Crystal	Case	Method	Remark	Oxygen 1s core-level binding energy minus its mean value in the film without defects [eV]
non-crystalline InGaZnO4 formed by cooling at 270 kelvin per picosecond	O atom (neighbours Zn at 1.99 Å (which has 3 O), Ga at 1.99 Å (5 O), Ga at 2.05 Å (5 O), In at 2.20 Å (6 O); 2.74 Å from the defect) at an O vacancy (charge 0; the missing O was bonded to 1 Ga and 2 Zn; nearest metals Ga at 1.5 Å, Zn at 1.7 Å, Zn at 1.9 Å, Ga at 2.7 Å and Ga at 2.7 Å)	r2SCAN ΔSCF	not checked against measurements; a learned potential made the glass; includes a lasting rearrangement of the glass	0.48